When the (110) surface plane of Li2AgPd intermetallic in Fm-3m, #225 (8.4 Å thick film) is calculated with PET-OMat-S (machine-learned potential), the surface energy is 0.74 J m⁻². When a wurtzite boron phosphide(10-10) slab (13.8 Å thick film) is calculated with DFT-PBEsol, the surface energy is 1.67 J m⁻².